DFT results

Task: estimate the r2SCAN result for CaCuAs (space group Pnma, No. 62).
Answer: theoretical bandgap 0.22 eV

Q: What does HSE06 give for Ga3AlSe4 (space group P63mc)?
A: The theoretical bandgap is 1.83 eV.

Task: estimate the r2SCAN result for MgZr2Ag (space group P4mm).
Answer: compression modulus 78 GPa

Q: What does r2SCAN give for HfZr2N4 (space group Pnma) (temperature: 300)?
A: The maximum directional lattice thermal conductivity at 300 K from the Boltzmann transport equation with r2SCAN is 14.62 W/mK, the isotopically pure average lattice thermal conductivity at 300 K (r2SCAN, BTE) is 8.92 W/mK, the four-phonon (4ph) share of scattering among the phonons responsible for heat transport at 300 K from the Peierls–Boltzmann equation in r2SCAN is 7.8 %, the Λ at κ_cum/κL = 0.5 (r2SCAN phonon BTE, 300 K) is 13.0 nm, the aa component of the lattice thermal conductivity tensor at 300 K (BTE with r2SCAN force constants) is 5.60 W/mK and the r2SCAN lattice thermal conductivity κL in the b direction at 300 K from the phonon Boltzmann equation is 14.62 W/mK.

Q: What does r²SCAN, from the optical spectrum give for Pd2SbTe (space group P-6m2, No. 187) (wavelength: 633, thickness: 10)?
A: The plasma frequency of the Drude term is 5.53 eV.

Q: What does DFT (r²SCAN) give for NiTeO3 (space group Pnma) (start: r²SCAN)?
A: The r²SCAN bandgap before the G₀W₀ correction is 2.17 eV.

Q: What does r2SCAN give for Y3Cu3Sb4 (space group I-43d, No. 220)?
A: The density ρ is 7.16 g/cc, the energy above the convex hull of competing phases is 8 meV atom⁻¹ and the E_coh is 4.25 eV per atom.

Task: estimate the r2SCAN result for Ca3Ga4 (space group Immm, No. 71).
Answer: magnetization M 0.00 μB per atom